Computed values

We ran LAK on r2SCAN geometries on a Ga atom (bonded to 4 O; 2.37 Å from the defect) at interstitial H (charge +1; as a hydroxyl; nearest metals Ga at 2.4 Å, Ga at 2.6 Å, Zn at 2.6 Å, Zn at 2.9 Å and Ga at 3.0 Å) in a-InGaZnO<sub>4</sub> at a low density of 5.53 g/cm³ (remark: such values missed their lab check; a learned potential made the glass) and found that its quadrupole coupling C_Q of ⁷¹Ga is -18.6 MHz.